First-principles data

Compound  Space group  Case  Method  Result  experimental value
Pb2ZrHfO6  #25  -  LAK  CBM effective mass 0.34 m₀  -
CdZn3O4  #156  biaxial ε_∥ = -1.5%, (0001) plane  MACE-MPA-0 (machine-learned potential)  E(ε) − E(0) 3.212 meV per atom; mean in-plane stress (negative in compression) -2.598 GPa  -
LiTaO3  Pm-3m  -  HSE06@PBE  computed E_gap 4.12 eV  LiTaO3 (R3c): band gap 4.8 eV
PbGeHf2O6  #123  -  PBEsol  cell length a 4.091 angstrom; cell parameter along the c axis 8.180 angstrom; ρ 8.888 g/cm3; ⟨d_NN⟩ 2.206 angstrom  -